NiPdPt6Ge4 (Pm, #6) by LDA → DOS near E_F (about ±0.4 eV) 0.275 states/eV per atom
VFe2Pt9 (P4/mmm) by GGA-PBEsol → magnetization M 0.82 μB per atom
NbCrN (P4/nmm), Ta substituting for Nb, 1 in 8 by GGA-PBEsol → DOS near E_F (about ±0.4 eV) 0.388 states/eV per atom
Ba4PdAu (C2/c), (001) surface, 6.4 Å film by r²SCAN → γ_surf 0.33 J m⁻²